Calculated properties

Within HSEsol, a (001)-oriented surface of scandium tantalum niobium germanide (Sc2TaNbGe2) (P-4m2, No. 115) (film thickness 7.4 Å) (remark: doubtful) is found to have a density of states N(E) averaged over approximately EF ± 0.2 eV of 0.571 states/eV per atom.
A (11-20)-oriented surface of intermetallic PdAuIn (R-3m, No. 166) (film thickness 6.6 Å) was studied in rev-vdW-DF2, where its density of states N(E) averaged over approximately EF ± 0.2 eV equals 0.352 states/eV per atom.
Within r²SCAN+SOC, a (11-20)-oriented surface of scandium hafnium nitride (ScHfN) (P3m1, No. 156) (film thickness 8.0 Å) is found to have a density of states N(E) averaged over approximately EF ± 0.2 eV of 0.775 states/eV per atom.
Within PBEsol+SOC, a (001)-oriented film of intermetallic Ti2Co (approximately 10 Å thick, {100} in cubic notation) is found to have a density of states N(E) averaged over approximately EF ± 0.2 eV of 1.385 states/eV per atom, a largest atomic spin magnetic moment of 0.097 μ_B and a largest magnitude of the atomic orbital moment μL of 0.001 μ_B.
A (010)-oriented surface of intermetallic Y2PdCuAl4 (Amm2, No. 38) (film thickness 6.4 Å) was studied in r2SCAN, where its density of states N(E) averaged over approximately EF ± 0.2 eV equals 0.702 states/eV per atom.
The (11-20) surface of BaLaPd2Sb2 (P-3m1) (4.6 Å film) was studied in r²SCAN+SOC, where its density of states N(E) averaged over approximately EF ± 0.2 eV equals 1.177 states/eV per atom.
Within HSE06+D3(BJ), a 2D sheet of OsOF3 (Cmcm, No. 63) (1 monolayer) (remark: doubtful: the average over energy may be far from the value at the Fermi level itself, and can even change the other way) is found to have a density of states N(E) averaged over approximately EF ± 0.2 eV of 0.121 states/eV per atom.
intermetallic La2Pd4InAl (P-3m1, No. 164) was studied in PBEsol, where its density of states N(E) averaged over approximately EF ± 0.2 eV equals 0.509 states/eV per atom, its shear modulus (VRH average) equals 34.55 GPa, its E_VRH equals 92.51 GPa, its elastic modulus C11 equals 155.8 GPa, its elastic modulus C12 equals 89.45 GPa and its elastic modulus C13 equals 64.96 GPa.
A (100)-oriented surface of tantalum gallium nitride (Ta4Ga2N) (Pbam, No. 55) (film thickness 10.8 Å) was studied in HSE12s, where its density of states N(E) averaged over approximately EF ± 0.2 eV equals 0.443 states/eV per atom.
A (100)-oriented surface of intermetallic RuRh3 (I4/mmm, No. 139) (film thickness 7.5 Å) was studied in r2SCAN, where its density of states N(E) averaged over approximately EF ± 0.2 eV equals 1.646 states/eV per atom.
Within HSEsol, intermetallic AgCu2 (P3112, No. 151) is found to have a density of states N(E) averaged over approximately EF ± 0.2 eV of 0.194 states/eV per atom.
A (100)-oriented surface of H2V2O5 (C2/m, No. 12) (film thickness 17.9 Å) was studied in r²SCAN+D3(BJ), where its density of states N(E) averaged over approximately EF ± 0.2 eV equals 0.329 states/eV per atom, its spin polarization P close to the Fermi level equals 100 % and its largest atomic spin magnetic moment equals 1.063 μ_B.
The (110) surface of Pd5Ge (C2/m) (8.9 Å film) was studied in HSE06, where its density of states N(E) averaged over approximately EF ± 0.2 eV equals 0.351 states/eV per atom.
Within r²SCAN+rVV10, a (001)-oriented surface of nickel tin arsenide (Ni8SnAs2) (P-1, No. 2) (film thickness 12.0 Å) is found to have a density of states N(E) averaged over approximately EF ± 0.2 eV of 0.746 states/eV per atom.
A (110)-oriented surface of intermetallic NbRuNiAl (F-43m, No. 216) (film thickness 4.3 Å) was studied in PBEsol, where its density of states N(E) averaged over approximately EF ± 0.2 eV equals 1.070 states/eV per atom.
A (001)-oriented surface of intermetallic HfCoAl2 (Cmcm, No. 63) (film thickness 16.5 Å) was studied in HSE06, where its density of states N(E) averaged over approximately EF ± 0.2 eV equals 0.262 states/eV per atom.